Computed values

the reaction N2H4* → NH2NH* + H* on Ru(0001) precovered with 0.6 cymene per nm² (1.59 nm² cell, cymene: p-cymene) was studied in RPBE//rev-vdW-DF2, where its activation barrier from the adsorbed reactant equals 0.81 eV and its reverse activation barrier from the separately adsorbed products equals 1.46 eV.
Within optB88-vdW//rev-vdW-DF2, the reaction SiH2Br2* → SiH2Br* + Br* on Mo(110) (remark: the same calculation in rev-vdW-DF2 missed its lab check; it probably has a faster way to split; further bonds break past the saddle) is found to have an activation barrier from the adsorbed reactant of 0.09 eV and an energy of the transition state relative to the gas-phase reactant of -2.49 eV.